formula; symmetry; functional; volume [Å³/atom]
Sr₂TiN₂Br₂; I4/mmm, no. 139; LAK; 21